| crystal | system | functional | remark | N$_{contacts}$/A for Sc(film)–Mo(electrode) [per nm²] | shortest Sc(film)–Mo(electrode) distance [angstrom] | mean contact distance between the film's scandium and the electrode's molybdenum atoms [angstrom] |
|---|---|---|---|---|---|---|
| (0001)-oriented wurtzite Al$_{0.67}$Sc$_{0.33}$N between shorted (110)-oriented molybdenum electrodes | 8 cation planes thick, ordered alloy with zigzag chains of the rarer cation, bcc Mo strained to fit the film, single domain, with 1/3 F added for each outermost cation at its top interface, polarized away from the top interface, at the interface that the polarization points toward | r²SCAN+rVV10 | not checked against measurements; an interface reacted | 15.7 | 2.77 | 3.43 |